Computed values

rhombohedral Zn₅Se₄Te (R3m, No. 160) by Stillinger-Weber (force field) → Voigt–Reuss–Hill shear modulus 31.46 GPa, aggregate Young's modulus Y (VRH) 82.74 GPa, VRH Poisson's ratio 0.315, vL (polycrystal) 4.675 km s⁻¹, vt (polycrystal) 2.431 km s⁻¹, elastic-constant Debye temperature TD 280.7 K
orthorhombic TiTa₂Co₉ (Cmmm, No. 65) by PET-OMat-S (machine-learned potential) → Voigt–Reuss–Hill shear modulus 112.3 GPa, aggregate Young's modulus Y (VRH) 287.9 GPa
rhombohedral ZrTi₂NbN₄ (R3m, No. 160) by MACE-MPA-0 (machine-learned potential) → Voigt–Reuss–Hill shear modulus 127.1 GPa, aggregate Young's modulus Y (VRH) 329.3 GPa, C11 432.1 GPa, C12 173.1 GPa, C13 205.8 GPa, C33 380.7 GPa
KSn2SiP3 (Pmc21) by PET-OMAD-S (machine-learned potential) → Voigt–Reuss–Hill shear modulus 14.03 GPa, aggregate Young's modulus Y (VRH) 34.45 GPa, largest normal-mode wavenumber at the simulation cell's Brillouin-zone center 489.3 cm^-1, mixing enthalpy with respect to Pnma KSn₃P₃ and Pnma KSi₃P₃ 32.71 meV atom⁻¹, VRH Poisson's ratio 0.228, vL (polycrystal) 3.281 km s⁻¹
BiSbSe3 (R3m) by SevenNet-l3i5+D3(BJ) (machine-learned potential) → Voigt–Reuss–Hill shear modulus 17.72 GPa, aggregate Young's modulus Y (VRH) 46.13 GPa, C11 73.66 GPa, C12 30.27 GPa, C13 28.51 GPa, C33 41.76 GPa
Hf2ZrTi2S10 (C2) by MACE-MPA-0+D3(BJ) (machine-learned potential) → Voigt–Reuss–Hill shear modulus 26.07 GPa, aggregate Young's modulus Y (VRH) 65.35 GPa
trigonal Ba₂SrSn₃O₉ (P3̄m1, No. 164) by MACE-MPA-0 (machine-learned potential) → Voigt–Reuss–Hill shear modulus 83.12 GPa, aggregate Young's modulus Y (VRH) 206.8 GPa, C11 245.9 GPa, C12 78.57 GPa, C13 80.32 GPa, C33 241.0 GPa
trigonal AlGa₂B₃N₃P₃ (P31m, No. 157) by MACE-MPA-0 (machine-learned potential) → Voigt–Reuss–Hill shear modulus 64.31 GPa, aggregate Young's modulus Y (VRH) 161.7 GPa, largest normal-mode wavenumber at the simulation cell's Brillouin-zone center 579.8 cm^-1, mixing enthalpy with respect to P3m1 AlBNP and P3m1 GaBNP 5.290 meV atom⁻¹
orthorhombic Ta₂Mo (Fmmm, No. 69) by PET-MAD-S 1.6 (machine-learned potential) → Voigt–Reuss–Hill shear modulus 56.76 GPa, aggregate Young's modulus Y (VRH) 151.4 GPa, VRH Poisson's ratio 0.334, vL (polycrystal) 3.933 km s⁻¹, vt (polycrystal) 1.964 km s⁻¹, elastic-constant Debye temperature TD 254.0 K
orthorhombic AgCdIn (Fmmm, No. 69) by SevenNet-l3i5 (machine-learned potential) → Voigt–Reuss–Hill shear modulus 6.85 GPa, aggregate Young's modulus Y (VRH) 19.56 GPa, VRH Poisson's ratio 0.427, vL (polycrystal) 2.555 km s⁻¹, vt (polycrystal) 0.912 km s⁻¹, elastic-constant Debye temperature TD 109.2 K
Ruddlesden–Popper Cs₂CdCl₄ (I4/mmm, No. 139) by SevenNet-l3i5 (machine-learned potential) → Voigt–Reuss–Hill shear modulus 4.31 GPa, aggregate Young's modulus Y (VRH) 11.87 GPa, C11 30.44 GPa, C12 8.13 GPa, C13 9.66 GPa, C33 29.61 GPa
Ga3Al2As3P2 (Cm) by GFN1-xTB (tight binding) → Voigt–Reuss–Hill shear modulus 33.00 GPa, aggregate Young's modulus Y (VRH) 84.49 GPa, largest normal-mode wavenumber at the simulation cell's Brillouin-zone center 394.4 cm^-1, mixing enthalpy with respect to Cm Ga₃Al₂P₅ and Cm Ga₃Al₂As₅ -21.14 meV atom⁻¹
cubic Si₄Ge₃C (P4̄3m, No. 215) by PET-MAD-S 1.6 (machine-learned potential) → Voigt–Reuss–Hill shear modulus 65.73 GPa, aggregate Young's modulus Y (VRH) 162.3 GPa, mixing enthalpy with respect to F4̄3m SiGe and F4̄3m SiC 264.3 meV atom⁻¹, VRH Poisson's ratio 0.234, Vickers hardness (empirical model) 9.926 GPa, vL (polycrystal) 6.924 km s⁻¹
SnGe2SeTe2 (P3m1) by PBE → Voigt–Reuss–Hill shear modulus 22.26 GPa, aggregate Young's modulus Y (VRH) 54.51 GPa, C11 82.33 GPa, C12 19.30 GPa, C13 19.74 GPa
orthorhombic Li₄Ca₄SbPAs₂ (Fmm2, No. 42) by PET-OMAD-S (machine-learned potential) → Voigt–Reuss–Hill shear modulus 26.80 GPa, aggregate Young's modulus Y (VRH) 66.15 GPa, largest normal-mode wavenumber at the simulation cell's Brillouin-zone center 466.9 cm^-1, VRH Poisson's ratio 0.234, vL (polycrystal) 4.935 km s⁻¹, vt (polycrystal) 2.908 km s⁻¹
TaMoIr2Si2 (Pmc21) by SevenNet-l3i5 (machine-learned potential) → Voigt–Reuss–Hill shear modulus 58.12 GPa, aggregate Young's modulus Y (VRH) 160.8 GPa, VRH Poisson's ratio 0.383, vL (polycrystal) 4.767 km s⁻¹, vt (polycrystal) 2.076 km s⁻¹, elastic-constant Debye temperature TD 284.8 K
orthorhombic CaCu₂Pt₃ (Cmmm, No. 65) by PET-OMAD-S (machine-learned potential) → Voigt–Reuss–Hill shear modulus 60.97 GPa, aggregate Young's modulus Y (VRH) 160.5 GPa, largest normal-mode wavenumber at the simulation cell's Brillouin-zone center 260.9 cm^-1, mixing enthalpy with respect to P6/mmm CaCu₅ and P6/mmm CaPt₅ -98.86 meV atom⁻¹, VRH Poisson's ratio 0.316, vL (polycrystal) 4.218 km s⁻¹
cubic Nb₆AlIr (Pm3̄, No. 200) by PET-OMat-S (machine-learned potential) → Voigt–Reuss–Hill shear modulus 78.04 GPa, aggregate Young's modulus Y (VRH) 204.1 GPa, largest normal-mode wavenumber at the simulation cell's Brillouin-zone center 287.2 cm^-1, mixing enthalpy with respect to Pm3̄n Nb₃Ir and Pm3̄n Nb₃Al -14.14 meV atom⁻¹, VRH Poisson's ratio 0.308, vL (polycrystal) 5.521 km s⁻¹
triclinic Ge₂SnSiO₈ (P1, No. 1) by MACE-MPA-0 (machine-learned potential) → Voigt–Reuss–Hill shear modulus 22.66 GPa, aggregate Young's modulus Y (VRH) 47.52 GPa, largest normal-mode wavenumber at the simulation cell's Brillouin-zone center 993.9 cm^-1, mixing enthalpy with respect to P21 GeSiO₄ and P21 GeSnO₄ 5.167 meV atom⁻¹
monoclinic Nb₅TeSeS₂ (Cm, No. 8) by PET-OMat-S (machine-learned potential) → Voigt–Reuss–Hill shear modulus 61.88 GPa, aggregate Young's modulus Y (VRH) 156.4 GPa, largest normal-mode wavenumber at the simulation cell's Brillouin-zone center 347.6 cm^-1, mixing enthalpy with respect to C2/m Nb₅Se₂S₂ and C2/m Nb₅Te₂S₂ 5.984 meV atom⁻¹, VRH Poisson's ratio 0.264, vL (polycrystal) 5.177 km s⁻¹
orthorhombic ZrTiSi₂ (Pmn2₁, No. 31) by PET-MAD-S 1.6 (machine-learned potential) → Voigt–Reuss–Hill shear modulus 91.04 GPa, aggregate Young's modulus Y (VRH) 222.1 GPa, VRH Poisson's ratio 0.220, vL (polycrystal) 7.133 km s⁻¹, vt (polycrystal) 4.274 km s⁻¹, elastic-constant Debye temperature TD 555.7 K
trigonal Al₆N₃As₂P (P31m, No. 157) by PET-OMAD-S (machine-learned potential) → Voigt–Reuss–Hill shear modulus 37.42 GPa, aggregate Young's modulus Y (VRH) 100.5 GPa, largest normal-mode wavenumber at the simulation cell's Brillouin-zone center 625.4 cm^-1, VRH Poisson's ratio 0.343, Vickers hardness (empirical model) 5.650 GPa, vL (polycrystal) 6.769 km s⁻¹
rhombohedral InGaAl₂O₆ (R32, No. 155) by SevenNet-0 (machine-learned potential) → Voigt–Reuss–Hill shear modulus 74.82 GPa, aggregate Young's modulus Y (VRH) 199.2 GPa, C11 323.3 GPa, C12 172.9 GPa, C13 119.8 GPa, C33 308.8 GPa
cubic Al₃InP₄ (P4̄3m, No. 215) by CHGNet 0.3.0 (machine-learned potential) → Voigt–Reuss–Hill shear modulus 13.77 GPa, aggregate Young's modulus Y (VRH) 38.69 GPa, mixing enthalpy with respect to F4̄3m InP and F4̄3m AlP -25.51 meV atom⁻¹, VRH Poisson's ratio 0.405, Vickers hardness (empirical model) 2.079 GPa, vL (polycrystal) 5.341 km s⁻¹
monoclinic Pd₇PtGe₄Si₄ (Pm, No. 6) by PET-OMat-S (machine-learned potential) → Voigt–Reuss–Hill shear modulus 45.42 GPa, aggregate Young's modulus Y (VRH) 122.5 GPa, largest normal-mode wavenumber at the simulation cell's Brillouin-zone center 345.6 cm^-1, mixing enthalpy with respect to Pm Pt₂GeSi and Pm Pd₂GeSi -2.836 meV atom⁻¹
ScInN2 (R-3m) by PET-MAD-S 1.6 (machine-learned potential) → Voigt–Reuss–Hill shear modulus 114.2 GPa, aggregate Young's modulus Y (VRH) 286.4 GPa, C11 384.5 GPa, C12 109.3 GPa, C13 94.78 GPa, C33 375.3 GPa
Sb (Im-3m) by PET-OMAD-S (machine-learned potential) → Voigt–Reuss–Hill shear modulus 15.27 GPa, aggregate Young's modulus Y (VRH) 42.64 GPa, VRH Poisson's ratio 0.396, vL (polycrystal) 3.376 km s⁻¹, vt (polycrystal) 1.400 km s⁻¹, elastic-constant Debye temperature TD 159.3 K [expt.: Sb (R-3m): shear modulus 19.719 GPa (wire), Young's modulus 77.9 GPa (as-cast), longitudinal speed of sound 3.14 km/s (298 K), transverse speed of sound 1.73 km/s (293 K), Debye temperature 200 K (calorimetric, heat capacity Debye fit); Sb (rhombohedral, R-3m): Poisson's ratio 0.33 (polycrystal, derived from measured elastic moduli)]
monoclinic WTaSTe₃ (Pm, No. 6) by MACE-MPA-0 (machine-learned potential) → Voigt–Reuss–Hill shear modulus 14.32 GPa, aggregate Young's modulus Y (VRH) 35.85 GPa, largest normal-mode wavenumber at the simulation cell's Brillouin-zone center 262.1 cm^-1, VRH Poisson's ratio 0.252, vL (polycrystal) 2.306 km s⁻¹, vt (polycrystal) 1.328 km s⁻¹
B1 InN by MS2 → Voigt–Reuss–Hill shear modulus 97.86 GPa, aggregate Young's modulus Y (VRH) 245.6 GPa, C11 268.5 GPa, C12 116.5 GPa, C44 115.9 GPa, VRH Poisson's ratio 0.255
monoclinic AgAlSSe (Cc, No. 9) by PET-OMAD-S+D3(BJ) (machine-learned potential) → Voigt–Reuss–Hill shear modulus 12.22 GPa, aggregate Young's modulus Y (VRH) 34.23 GPa, largest normal-mode wavenumber at the simulation cell's Brillouin-zone center 442.7 cm^-1
monoclinic FePdAs₂Se₂ (P2₁, No. 4) by PBEsol → Voigt–Reuss–Hill shear modulus 84.51 GPa, aggregate Young's modulus Y (VRH) 209.6 GPa, VRH Poisson's ratio 0.240, vL (polycrystal) 5.628 km s⁻¹, vt (polycrystal) 3.292 km s⁻¹
rhombohedral InGa₄P₃As₂ (R3m, No. 160) by MACE-MPA-0+D3(BJ) (machine-learned potential) → Voigt–Reuss–Hill shear modulus 35.20 GPa, aggregate Young's modulus Y (VRH) 91.48 GPa, C11 128.7 GPa, C12 51.40 GPa, C13 45.30 GPa, C33 143.4 GPa